According to r2SCAN+rVV10, Hf2FeIr in P4/mmm has a density of electronic states g(E) within roughly 0.4 eV on either side of the Fermi level of 0.553 states/eV per atom, a spin polarisation near the Fermi level of 18.54 % and a largest atomic spin magnetic moment of 1.606 μ_B. At the r2SCAN+SOC level, lutetium on the yttrium site (LuY) in CrB-type YSi (1 out of 16) shows a density of electronic states g(E) within roughly 0.4 eV on either side of the Fermi level of 0.485 states/eV per atom. At the LAK level, TiNb2N3 in P-6m2 shows a density of electronic states g(E) within roughly 0.4 eV on either side of the Fermi level of 0.349 states/eV per atom. According to HSE06, the neutral iridium self-interstitial (Ir_i) in Y2IrRh3Ge4 in P-4m2 (30-atom host supercell) has a density of electronic states g(E) within roughly 0.4 eV on either side of the Fermi level of 0.297 states/eV per atom. According to PBEsol, Pt substituting for Pd (next to 2 Cu, 2 In and 8 Pd) in Pd6CuIn in P4/mmm (1 in 24) has a density of electronic states g(E) within roughly 0.4 eV on either side of the Fermi level of 0.870 states/eV per atom. At the PBEsol level, cadmium on the gold site (CdAu) (site 1 of 3) in Ni3Au5 in Cmmm (1 out of 20) shows a density of electronic states g(E) within roughly 0.4 eV on either side of the Fermi level of 1.345 states/eV per atom, a total spin magnetic moment of the cell of 0.000 μ_B and a largest atomic spin magnetic moment of 0.000 μ_B. According to r2SCAN+rVV10, tin on the silicon site (SnSi) in Y4SiAsS2 in P2/m (1 out of 4) has a density of electronic states g(E) within roughly 0.4 eV on either side of the Fermi level of 0.223 states/eV per atom. According to PBEsol, Hf substituting for La (next to 6 La, 2 Mg and 6 Zn) in MgLa4Zn3 in Pmmm (1 in 16) has a density of electronic states g(E) within roughly 0.4 eV on either side of the Fermi level of 0.929 states/eV per atom.